Calculated properties

We ran RPBE on interstitial hydrogen in the asymmetric Σ75 52.2° grain boundary (3 $\bar{4}$ 0)/(2 $\bar{1}$1 10) of body-centred cubic molybdenum (MLIP stability rank 107/210 (rank 1 most stable), solute coverage 0.67 atoms/nm²) (remark: not checked against measurements) and found that its energy change on moving the solute from its most stable site in bulk Mo to this site (negative if bound) is -0.21 eV.